Computed values

We ran vdW-DF-C09 on a Ca_{In}^0 center in InCu4Ca in F-43m (24-atom cell) and found that its density of states within about 0.4 eV of the Fermi level is 0.372 states/eV per atom.

When a Cu_{Cd} center (next to 3 S and 1 Se) in Cd3MgS3Se in P1 (1 in 12) is calculated with r2SCAN+rVV10, the substitution energy is 1.6 eV.

We ran SOGGA on a V_{Sb}^0 center in Zn2Ni9Sb in P4/mmm (48-atom cell) and found that its density of states within about 0.4 eV of the Fermi level is 1.228 states/eV per atom, its spin polarisation near the Fermi level is -33.73 %, its net spin moment of the cell is 11.79 μB and its largest spin moment on one atom is 0.422 μB.

We ran HSE06 on a V_{Ag}^0 center in ZnAg2La5 in I4/mcm (32-atom cell, from the pure elements) (remark: doubtful: it includes the strain energy of another functional's geometry) and found that its formation energy is 1.0 eV.

When SiS2 in P21/c is calculated with LDA, the electron effective mass is 0.47 m_e.

We ran PBEsol on Al2In3AsSb4 in C2 and found that its formation energy is -0.1 eV/atom.

We ran LDA on the (110) AlCoIrTi surface in P4mm (10.6 Å film) and found that its density of states within about 0.2 eV of the Fermi level is 0.431 states/eV per atom.

When a neutral Zr vacancy (next to 12 Al, 3 Y and 1 Zr) in YZr3Al8 in R3m (36-atom cell, from the pure elements) is calculated with SG4 (remark: doubtful: it includes the strain energy of another functional's geometry), the formation energy is 2.1 eV.

We ran AM05 on the (110) AlWTi2 surface in Fm-3m (6.7 Å film) (remark: doubtful: it includes the strain energy of another functional's geometry) and found that its surface energy is 2.5 J/m2.

We ran optPBE-vdW on a Sb_{i}^0 center in Bi2Y6Sb3Te in C2/m (36-atom cell, from the pure elements) (remark: doubtful: it includes the strain energy of another functional's geometry) and found that its formation energy is 3.6 eV.

We ran HSEsol on the (110) VTiO4 surface in C2221 (9.2 Å film) (remark: doubtful: the cells may differ in a second way, such as a distortion that only some of them made, so their differences needn't come from the stated change) and found that its ionization potential is 6.0 eV.

When the (100) Ca2B2SiO7 surface in P-421m (3.5 Å film) is calculated with r2SCAN, the ionization potential is 6.2 eV.

When CrSb3Se8 in R-3m is calculated with vdW-DF-C09, the magnetic moment is 0.2 μB/atom.

When CrB2 in R-3m is calculated with TM, the density of states within about 0.2 eV of the Fermi level is 0.402 states/eV per atom.

We ran MACE-MPA-0 (machine-learned potential) on NiPtCoFe in R3m and found that its formation energy is 0.0 eV/atom.

When InHf3P in Cmcm is calculated with HSE06, the density of states within about 0.4 eV of the Fermi level is 0.493 states/eV per atom.